Simulation summary

| formula | space group | system | functional | remark | result |
|---|---|---|---|---|---|
| amorphous HfO₂ film surface with an areal OH density of 6.7/nm² | - | hexanethiol adsorbed, 1.19 nm² surface unit cell | rev-vdW-DF2//r2SCAN+rVV10 | not checked against measurements; one patch of a glass that a learned potential made | molecular ΔE_ads (negative for binding) -1.08 eV |
| SiH₂Cl₂ on an unpassivated rutile SnO₂(110) surface | - | coverage 0.78 per nm², reacted: split into SiHCl2 (on O) and H (on O), 1 Si-H bond opened | RPBE-D3//r2SCAN+rVV10 | not checked against measurements; electrons probably enter the slab's conduction band, so it's sensitive to the cell and method; depends on the slab's thickness; other products may be lower | reactive adsorption energy E_ads vs. gas-phase adsorbate (more negative = stronger binding) -3.32 eV |
| single gas-phase pair of neutral Be and Ne atoms | - | lowest state identified, spin-unrestricted SCF | scalar-relativistic ωB97M-V | unlike r2SCAN's | net number of unpaired spins at a separation of 0.2 Å 0.00; net number of unpaired spins at a separation of 0.25 Å 0.00; net number of unpaired spins at a separation of 0.3 Å 0.00; net number of unpaired spins at a separation of 0.35 Å 0.00 |
| reaction Ru(cod)(CO)3(g) + 2 CH3OH(g) → Ru(s) + 4 C2H4(g) + 2 HCHO(g) + 3 CO(g) | - | cod: 1,5-cyclooctadiene | ωB97M(2) with measured sublimation enthalpies | the same calculation in ωB97M-V missed its lab check | ΔH_298K for the reaction 5.13 eV |
| amorphous Si3N4 with 4.3 NH2 and 4.3 NH per nm² | - | etch step (*N)2SiF2 + HCl(g) → (*N)SiClF2 + *NH (HCl breaking the Si-N back bond; once the site has reacted with 1 HF), at the Si that starts bonded to F at 1.59, F at 1.61, N at 1.73 and N at 1.75 Å, whose 1.73 Å bond breaks, 1.16 nm² cell | transition-state theory on rev-vdW-DF2//r2SCAN+rVV10 | r2SCAN+rVV10 missed its lab check on barriers; its edge-sharing tetrahedra may be unusually reactive; one patch of a glass that a learned potential made; one site of one small amorphous model; the surface is metastable, as it has a lower form | decadic logarithm of the barrier-crossing frequency per vacant site in s⁻¹ from the gas at 1 Torr and 25 °C -14.2; decadic logarithm of the barrier-crossing frequency per vacant site in s⁻¹ from the gas at 1 Torr and 250 °C -7.3; decadic logarithm of the barrier-crossing frequency per vacant site in s⁻¹ from the gas at 1 Torr and 600 °C -3.6; log10(k/s⁻¹) for barrier crossing from the adsorbed state at 25 °C -9.7; log10(k/s⁻¹) for barrier crossing from the adsorbed state at 250 °C -0.6; log10(k/s⁻¹) for barrier crossing from the adsorbed state at 600 °C 4.1 |
| amorphous indium-zinc oxide (1:5 In:Zn) | - | O atom (bonded to 4 Zn; 2.68 Å from the defect) at an O vacancy holding two H (charge 0; as two H on metals; the missing O was bonded to 1 In and 3 Zn; nearest metals Zn at 2.0 Å, Zn at 2.1 Å, In at 2.4 Å, Zn at 2.6 Å and Zn at 2.6 Å) | LAK on r2SCAN geometries | such values missed their lab check; a learned potential made the glass | ¹⁷O quadrupolar coupling constant C_Q 2.03 MHz |
| free-standing (1̄11) slab of monoclinic (P21/c) HfO₂ with 6 cation layers | - | clean surfaces, 2 Nd substituting for Hf and 1 O vacancy per 44 Å² cell, dopants in the surface cation layer | r2SCAN+rVV10 | this method missed its lab check | segregation energy from the film's middle (negative if favorable) -1.491 eV per Nd |
| single gas-phase pair of neutral Xe and Cs atoms | - | ΔE = E_pair − ΣE_atom, lowest electronic state identified | scalar-relativistic LDA | not checked against measurements | two-body interaction energy at 0.35 Å separation 10471.3 eV; two-body interaction energy at 0.4 Å separation 7275.5 eV; two-body interaction energy at 0.45 Å separation 5210.7 eV; two-body interaction energy at 0.5 Å separation 3812.2 eV; two-body interaction energy at 0.6 Å separation 2098.4 eV; two-body interaction energy at 0.7 Å separation 1274.8 eV |
| non-crystalline In₂O₃ | - | In atom (bonded to 5 O; 3.90 Å from the defect) at interstitial H (charge -1; as H on metal; nearest metals In at 1.9 Å, In at 2.0 Å, In at 2.9 Å, In at 3.1 Å and In at 3.1 Å) | LAK on r2SCAN geometries | such values missed their lab check, which had only other elements; a learned potential made the glass; usually not the lowest form at this charge; the sign means little, as η is near 1 | C_Q(¹¹⁵In) -120 MHz |
| gas-phase protolysis Ir(MeCp)(chd) + HCOOH → Ir(HCOO)(chd) + MeCpH | - | MeCpH: 1-methylcyclopentadiene, chd: 1,3-cyclohexadiene | ωB97X-D3(BJ) | - | Ir–C interatomic distance for the bond that reacts in the first reactant 2.18 Å; Ir–C Mayer bond order in the first reactant (reacting bond) 2.12; q(Ir) (Hirshfeld, reactant 1) 0.15 e; reacting H-O bond distance in reactant 2 0.97 Å; Mayer's bond order for the reacting hydrogen-oxygen bond in the second-listed reactant 0.95 |
| Co | Fm-3m | Cu on Co's site | GGA-PBEsol | - | local moment of the impurity atom 0.1 Bohr magnetons; ΔM_tot (defective minus pristine cell) -1.7 Bohr magnetons |
| added Ru atom in a-Zr₂Al₂O₇ | - | in charge state +1, EF = (E_VBM + E_CBM)/2, averaged over the most favourable site per cell | PBEsol on r2SCAN geometries | not checked against measurements; a learned potential made the glass; the glass settled further in some cells | E_sol vs. bulk Ru 3.24 eV; dissolution energy with respect to a free Ru atom -4.52 eV |
| gaseous Pt(MeCp)(CH2)(CH3)2 | - | - | ωB97X-D3(BJ) | - | μ_tot 1.93 D |
| amorphous Ga2O3 | - | O atom (bonded to 3 Ga; 3.81 Å from the defect) at an O vacancy holding one H (charge -1; as H on metal; the missing O was bonded to 3 Ga; nearest metals Ga at 1.5 Å, Ga at 1.7 Å, Ga at 2.2 Å, Ga at 2.9 Å and Ga at 3.4 Å) | LAK on r2SCAN geometries | such values missed their lab check; a learned potential made the glass; metals trap two of the electrons, and in HSE06 such forms are almost never as stable as charge +1; includes a lasting rearrangement of the glass | ¹⁷O quadrupolar coupling constant C_Q 3.65 MHz |
| bare Si(100) in the p(2×2) buckled-dimer reconstruction | - | C atom (in C9H17HfN2; bonded to 3 H and N; one of 4 alike) of the adsorbed product of the step HfCp(NMe2)3 → Hf(C5H5)(NMe2)2* + NMe2*, adsorption density 0.85 nm⁻² | HSE06 ΔSCF on r2SCAN+rVV10 geometries | not checked against measurements; the product may have lower forms | C 1s core-level shift (CLS) from the C site with 3 H and one N as bonded neighbors in gas-phase Hf(C5H5)(NMe2)3 -0.02 eV |
| a-SiO₂ in the dried state (surface concentration of free OH: 1.4/nm²) with Si sites that are strained and exposed | - | full inhibitor layer of aniline (bound by aniline → C6H6N* + H*, opening a bond of the surface), surface cell area 1.45 nm², 1.4 molecules nm⁻² | r2SCAN+rVV10 | one more molecule would fit; one patch of a glass that a learned potential made; sensitive to the site; the slab has a lower form | projected vdW area of the molecules per unit surface area, overlaps counted once 0.47; largest pinhole diameter 5.3 Å; mean molecular height above the surface, measured to the topmost atom 2.9 Å |